When Ba4N2Cl5 (space group Immm) is calculated with vdW-DF3-opt2, the magnetic moment is 0.0 μ_B/atom. We ran r2SCAN on Ba$_{3}$Sc$_{2}$F$_{12}$ (barium scandium fluoride) (space group P4/mbm, tetragonal) and found that its magnetic moment is 0.0 μ_B/atom. When the Au-Pb compound AuPb$_{3}$ (space group I$\bar{4}$2m, tetragonal) is calculated with r2SCAN, the magnetic moment is 0.0 μ_B/atom. We ran r2SCAN on tantalum monoboride (TaB) (space group Cmcm, orthorhombic) and found that its magnetic moment is 0.0 μ_B/atom.